r2SCAN+rVV10 gives Fm-3m CaO(100) on R-3m RbLaO2(10-14) a work of interfacial separation of 0.539 J/m2, a shortest film–substrate distance of 2.49 Å and an interface dipole potential step ΔV of 0.650 eV.
r2SCAN+rVV10 with HSE06 band edges gives LiBr(100) on top of Ca2Ga2O5(110) an Ev(LiBr) - Ev(Ca2Ga2O5) of -1.69 eV and an Ec(LiBr) - Ec(Ca2Ga2O5) of 0.437 eV.
r2SCAN+rVV10 with HSE06 band edges predicts that monolayer PdSe2 on RuO2(110) (remark: this method failed a lab check: a barrier's change between two contacts, against spectra) has a barrier height ΦBn of 1.26 eV and a barrier height ΦBp of 0.981 eV.
r2SCAN gives IrGe on Si(001) an interface energy E_int of -0.134 J/m2.
r2SCAN+rVV10 gives ZrGeO4(001) with an YZn(100) overlayer (remark: this method failed a lab check: work of separation) a work of interfacial separation of 2.40 J/m2.
r2SCAN+rVV10 predicts that As2Se3(010) with a KCl(110) overlayer has a work of interfacial separation of 0.256 J/m2, a shortest film–substrate distance of 3.29 Å and an interface dipole potential step ΔV of -0.252 eV.
r2SCAN+rVV10 gives Fm-3m SrF2(110) on P-62m SrP(10-10) a work of interfacial separation of 0.837 J/m2, a shortest film–substrate distance of 2.40 Å and an interface dipole potential step ΔV of -1.74 eV.
r2SCAN+rVV10 with HSE06 band edges predicts that F-43m ZnSe(100) on I41/a SrWO4(001) has an Ev(ZnSe) - Ev(SrWO4) of 3.57 eV and an Ec(ZnSe) - Ec(SrWO4) of -0.0370 eV.